Computed values

Si₅C₃Ge₂ (Imm2, No. 44)
functional: PET-MAD-S 1.6 (machine-learned potential)
cell volume per atom: 13.6 A^3/atom

K₃SbTe₄ (R3c, No. 161), -1.6% uniaxial strain along [11-20]
functional: MACE-MPA-0 (machine-learned potential)
remark: doubtful
cell volume per atom: 41.6 A^3/atom

SrFeCO2 (P4/mmm)
functional: PBE
cell volume per atom: 12.0 A^3/atom

ordered AlSe₀.₅S₀.₅ (Pmn2₁, No. 31), +1% uniaxial strain along [001]
functional: PBE
cell volume per atom: 25.5 A^3/atom